c-CCCHCHCHCH/Ru(10-11) by r2SCAN+rVV10//rev-vdW-DF2 (remark: the same calculation in rev-vdW-DF2 missed its lab check) → E$_{f}$ (vs. CH$_{4}$(g), H$_{2}$(g)) 5.41 eV
MoNF$_{4}$ bound to the (001) face of β-Mo$_{2}$N terminated by both molybdenum and nitrogen by optB88-vdW//rev-vdW-DF2 (remark: the same calculation in rev-vdW-DF2 missed its lab check) → formation energy relative to Mo(s), HF(g), NH$_{3}$(g) and H$_{2}$(g) -5.56 eV
Mo(C2H5)I3 adsorbed on Mo(110) by RPBE//rev-vdW-DF2 (remark: the same calculation in rev-vdW-DF2 missed its lab check; some starts fell apart, so it may be short-lived) → formation energy relative to Mo(s), CH$_{4}$(g), HI(g) and H$_{2}$(g) -2.98 eV
CH$_{3}$C(O)CCCH$_{2}$ on the Ru/Si-terminated CsCl-type RuSi(110) surface by optB88-vdW//rev-vdW-DF2 (remark: the same calculation in rev-vdW-DF2 missed its lab check) → formation energy E$_{f}$ with respect to gaseous CH$_{4}$, H$_{2}$O and H$_{2}$ 5.45 eV
CCN adspecies on the Al termination of RuAl(100) by RPBE//rev-vdW-DF2 (remark: the same calculation in rev-vdW-DF2 missed its lab check) → formation energy E$_{f}$ with respect to gaseous CH$_{4}$, NH$_{3}$ and H$_{2}$ 4.41 eV
Cl_O defect in a-Ga-Zn-O (Ga/Zn = 1/5), at an O site originally bonded to Ga at 1.84 Å, Zn at 1.96 Å, Zn at 2.06 Å, Zn at 2.15 Å, Fermi level at the conduction band minimum, against ½Cl2 and ½O2 by DFT-r2SCAN (remark: a learned potential made the glass; not checked against measurements; one site in one model) → defect formation energy, q = +1 1.57 eV
Al(N(CH3)2)F adsorbed on Al/Ir-terminated IrAl(110) by optB88-vdW//rev-vdW-DF2 (remark: the same calculation in rev-vdW-DF2 missed its lab check) → reaction energy of formation from solid aluminum and the gases CH$_{4}$, NH$_{3}$, HF and H$_{2}$ -2.51 eV
near-interface V_O, monoclinic HfO$_{2}$(001) on amorphous SiO$_{2}$, 0.5 Å into the monoclinic HfO2 from interface 2, at a site bonded to 2 Hf + 1 Si, Fermi level at the VBM of monoclinic HfO2, against O2 molecules by DFT-HSE06 (remark: one site in one model; not checked against measurements) → formation energy (q = 0) 6.02 eV, formation energy (q = -1) 11.21 eV, formation energy (q = -2) 16.95 eV
Hf(cyclo[CCHCHCHCH])Cl3 adsorbed on Hf/N-terminated HfN(100) by RPBE//rev-vdW-DF2 (remark: the same calculation in rev-vdW-DF2 missed its lab check) → formation energy relative to Hf(s), CH$_{4}$(g), HCl(g) and H$_{2}$(g) -0.35 eV
N on O's site in amorphous InGaZnO4 of low density (5.24 g/cm³), at an O site originally bonded to Ga at 1.80 Å, Ga at 1.87 Å, Zn at 1.95 Å, Fermi level at the conduction band minimum, against ½N2 and ½O2 by HSE06 (relaxed in HSE06) (remark: a learned potential made the glass; not checked against measurements, and a related check on crystals missed; one site in one model) → defect formation energy, q = +1 6.12 eV, defect formation energy, q = 0 4.63 eV, defect formation energy, q = -1 4.04 eV
N_O defect in a-Ga-Zn-O (Ga/Zn = 1/1), at an O site originally bonded to Ga at 1.92 Å, Ga at 1.96 Å, Zn at 2.00 Å, Zn at 2.21 Å, Fermi level at the conduction band minimum, against ½N2 and ½O2 by HISS (remark: a learned potential made the glass; not checked against measurements, and a related check on crystals missed; one site in one model) → defect formation energy, q = +1 7.47 eV, defect formation energy, q = -1 2.92 eV
CHCHC adsorbed on Rh(111) precovered with 3.0 I per nm², 1.01 nm² cell by rev-vdW-DF2 (remark: this method missed its lab check on clean surfaces) → E$_{f}$ (vs. CH$_{4}$(g), H$_{2}$(g)) 3.26 eV, E$_{ads}$ − E$_{ads}$(clean surface), positive if weaker 0.15 eV
CHCCH on the Ni/Si-terminated (111) surface of NiSi by optB88-vdW//rev-vdW-DF2 (remark: the same calculation in rev-vdW-DF2 missed its lab check) → E$_{f}$ (vs. CH$_{4}$(g), H$_{2}$(g)) 3.29 eV
Pt(CH3)3 adsorbed on Si-terminated PtSi(011) (axes b < a < c) by optB88-vdW//rev-vdW-DF2 (remark: the same calculation in rev-vdW-DF2 missed its lab check; some starts fell apart, so it may be short-lived) → E$_{f}$ [reference phases: Pt(s), CH$_{4}$(g), H$_{2}$(g)] 1.72 eV
c-CH(O)CH$_{2}$CH$_{2}$CHCHCH$_{2}$CH$_{2}$CH/Cu(111) by rev-vdW-DF2 (remark: this method missed its lab check) → formation energy E$_{f}$ with respect to gaseous H$_{2}$O, CH$_{4}$ and H$_{2}$ 8.17 eV
Al(CH$_{3}$) on W(110) by rev-vdW-DF2 (remark: this method missed its lab check) → E$_{f}$ [reference phases: Al(s), CH$_{4}$(g), H$_{2}$(g)] -0.79 eV